DFT results

crystal  system  theory  remark  result
a-InGaZnO4 (cooling rate 270 K/ps)  O atom (of a hydroxyl; neighbours Zn at 1.97 Å (which has 4 O), In at 2.29 Å (6 O), In at 2.50 Å (6 O); H at 0.987 Å; 0.99 Å from the defect) at interstitial H (charge -1; as a hydroxyl; nearest metals Zn at 2.2 Å, Zn at 2.3 Å, In at 2.5 Å, In at 2.6 Å and In at 2.7 Å)  HSE06 on r²SCAN geometries  such values missed their lab check; a learned potential made the glass; metals trap two of the electrons, and in HSE06 such forms are almost never as stable as charge +1; includes a lasting rearrangement of the glass  electric quadrupole coupling constant C_Q of the O-17 nucleus -5.01 MHz; electric-field-gradient (EFG) asymmetry η 0.62
a-In–Ga–Zn–O with cation ratio In:Ga:Zn = 2:1:1  O atom (bonded to 2 In, 1 Ga and 1 Zn at 1.83 to 2.27 Å), no defects, quench #3  r²SCAN with semicore states  such values missed their lab check; a learned potential made the glass  electric quadrupole coupling constant C_Q of the O-17 nucleus 2.26 MHz